{"formula": "bare monoclinic-phase HfO₂ (001) substrate", "case": "reacted hexafluorobutadiene (split into C4F4 (on Hf and O) and 2 × F (on Hf)), adsorbate coverage of 0.95 per nm²", "xc": "r2SCAN on r2SCAN+rVV10 geometries", "remark": "the surface is metastable, as it has a lower form; other products may be lower", "shift of the vacuum level by the adsorbate (relative to the adsorbate-free surface) [eV]": 0.36}
{"formula": "α-cristobalite SiO₂ (101) with silanol number αOH = 4.9 nm⁻² (single silanols)", "case": "intact adsorbed BI3, adsorbate coverage of 0.61 per nm²", "xc": "r2SCAN on r2SCAN+rVV10 geometries", "shift of the vacuum level by the adsorbate (relative to the adsorbate-free surface) [eV]": 0.32}
{"formula": "hydroxylated monoclinic ZrO₂ (1̄11) facet with 4.5 μ-OH groups per nm²", "case": "intact adsorbed hexafluorobutadiene, adsorbate coverage of 0.75 per nm²", "xc": "r2SCAN on r2SCAN+rVV10 geometries", "shift of the vacuum level by the adsorbate (relative to the adsorbate-free surface) [eV]": 0.48}
{"formula": "β-Si₃N₄(101̄0) surface with 4.5 NH₂ and 4.5 NH groups per nm²", "case": "intact adsorbed GaMe3, adsorbate coverage of 0.76 per nm²", "xc": "r2SCAN on r2SCAN+rVV10 geometries", "shift of the vacuum level by the adsorbate (relative to the adsorbate-free surface) [eV]": 0.54}
{"formula": "hydroxylated wurtzite ZnO(101̄0) slab with surface densities of 3.0 terminal OH, 3.0 bridging OH and 3.0 H₂O per nm²", "case": "adsorbed product of the step O-H* + Sn(NMe2)4 → O-Sn(NMe2)3* + HNMe2, adsorbate coverage of 0.75 per nm²", "xc": "r2SCAN on r2SCAN+rVV10 geometries", "remark": "the product may have lower forms", "shift of the vacuum level by the adsorbate (relative to the adsorbate-free surface) [eV]": -0.03}